Calculated properties

compound	space group	theory	absorption cross section per particle volume (C_abs/V) for a small sphere immersed in water, 400 to 700 nm [μm²/μm³]	absorption cross section per particle volume (C_abs/V) for a small sphere immersed in water, 700 to 1350 nm [μm²/μm³]
Ti2Pd3	Cmcm	r2SCAN	11	6.5